First-principles data

At the r²SCAN level, PON (Cc) (temperature: 300) shows a lattice thermal conductivity along c at 300 K by the Boltzmann equation in r2SCAN of 54.72 W/(m K).
At the r2SCAN+rVV10 level, CaGeSI (P-3m1, #164) shows an energy of formation of -1.36 eV/atom.
At the HSE level, Cs2ZnSF2 (Pnma) shows a net moment of 0.00 μB/atom.
At the Eliashberg theory (on r2SCAN's linear response, with PBEsol's spin-orbit correction) level, Ti₄HfN₅ (I4/m, #87) (spin-orbit: if heavy) shows a superconducting temperature by isotropic Eliashberg theory of 13.5 K, a superconducting temperature by anisotropic Eliashberg theory in r2SCAN, with any correction for spin-orbit coupling of 14.0 K, an electron-phonon coupling λ of 0.83, a logarithmic mean energy of the phonons that couple in r2SCAN, with any correction for spin-orbit coupling of 29.8 meV, a Sommerfeld coefficient γ in r2SCAN, with any correction for spin-orbit coupling of 18.51 mJ/(mol K²) and a London penetration depth without defects in r2SCAN, with any correction for spin-orbit coupling of 38 nm.
At the r2SCAN+D4, from the Fermi surface level, HfSe (P4/nmm) shows a mean plasma frequency of 2.90 eV.
According to r²SCAN, Cu2GeO3 (Cmc21) (temperature: 300) has a lattice thermal conductivity along c at 300 K by the Boltzmann equation in r2SCAN of 4.15 W/(m K).
At the r²SCAN level, Gd₃O₃N (R3m, #160) shows an energy of formation of -3.11 eV/atom.
At the r2SCAN+U level, Mg2Zn3Ti5O15 (R-3) shows a bulk modulus of 188 GPa.
According to r²SCAN, the (01-12) surface of Y3Te2Se (P-3m1) has a work function of 3.01 eV.
According to HSE, orthorhombic Mo₃Al₂O₁₂ has a theoretical least direct gap of 5.34 eV and a theoretical band gap with spin-orbit coupling of 5.28 eV.
At the r2SCAN+rVV10 level, AgSb₃ (R-3m, #166) shows a shear modulus of 26 GPa and a Young's modulus of 70 GPa.
At the r2SCAN+D4 level, GaAlTeSe (P63mc) shows a shear modulus of 16 GPa and a Young's modulus of 40 GPa.
According to r²SCAN, the PtOsP₄ (100) surface (P2₁, #4) has an ionization energy of 5.22 eV.
According to r²SCAN, the Ti₂AgGdO₆ (010) surface (Pmn2₁, #31) has an ionization energy of 6.21 eV.
According to r2SCAN+rVV10, CuAsSe₂ (Pnma, #62) has a volume of 21.8 Å³/atom.
According to r²SCAN, Au₄Ag₄V (I4/mmm, #139) has a volume of 17.3 Å³/atom.